Simulation summary

Compound & Space group & Case & Functional & Remark & Result \\
\hline
Mg2Ru2P & P4/mbm & (100) surface, 12.0 Å film & r2SCAN+SOC & - & density of states within about 0.2 eV of the Fermi level 0.370 states/eV per atom \\
L12 uranium trialuminide & - & (111) facet, 12.2 Å thin film & r2SCAN & not the ground state; doubtful & density of states within about 0.2 eV of the Fermi level 0.839 states/eV per atom; spin polarisation near the Fermi level 41.50 % \\
AlZn$_{3}$Ca & I4mm, tetragonal & (100) facet, 8.3 Å thin film & SOGGA & - & density of states within about 0.2 eV of the Fermi level 0.495 states/eV per atom \\
AlAg$_{2}$ & P4/nmm, tetragonal & (100) facet, 7.1 Å thin film & PBEsol & doubtful & density of states within about 0.2 eV of the Fermi level 0.452 states/eV per atom \\
AlAu$_{4}$Pd & Amm2, orthorhombic & (010) facet, 6.0 Å thin film & HSE06 & doubtful & density of states within about 0.2 eV of the Fermi level 0.198 states/eV per atom \\
In$_{2}$Zr$_{6}$N & Fm-3m, cubic & - & optPBE-vdW & - & density of states within about 0.2 eV of the Fermi level 1.230 states/eV per atom \\
Hf1 S2 Se2 Ta1 & P2/m & 2D form, 1 ML & LDA & - & density of states within about 0.2 eV of the Fermi level 0.369 states/eV per atom \\
GaHfSc$_{2}$ & P4/mmm, tetragonal & (110) facet, 9.0 Å thin film & WC & - & density of states within about 0.2 eV of the Fermi level 1.245 states/eV per atom \\